With PBEsol, we obtain for LaY (P-6m2, hexagonal) (+2.4% biaxial strain in the (0001) plane) a density of states within about 0.2 eV of the Fermi energy of 1.893 states/eV per atom, a mean Fermi speed of 2.744 10⁵ m/s and an average in-plane stress (tensile positive) of 1.433 GPa.

With r2SCAN, we obtain for δ-hafnium nitride (remark: doubtful: it includes the strain energy of another functional's geometry) a total energy with respect to the P63/mmc structure of -17.84 meV atom⁻¹.

With r2SCAN, we obtain for As7Ga3In4 (R3m, rhombohedral) (R3m order with 43% unlike pairs) (remark: doubtful: it includes the strain energy of another functional's geometry) a ΔEf of -0.4 eV per atom.

Calculations on AgCdMg2 (Fm-3m, cubic) with PBEsol yield a mean atomic volume of 19 Å3/atom.

Calculations on Pt4S3Se5 (P3m1, trigonal) with PBE yield a calculated Eg of 0.0 eV.

Calculations on Cr3Co3Bi2 (P-6m2) with MACE-MPA-0 (machine-learned potential) (remark: without LO-TO splitting) yield a highest phonon wavenumber at q = 0 (without LO–TO splitting) of 260 cm⁻¹.

With PBE+D3(BJ), we obtain for Cd2SSe (P3m1, trigonal) (+2.25% biaxial strain in the (0001) plane) a calculated min. direct gap of 0.779 eV.

With PBE, we obtain for Ba2MoO6Ti (P4/mmm, tetragonal) (-1.5% biaxial strain in the (001) plane) an out-of-plane strain ε⊥ for the (001) orientation of 1.228 %.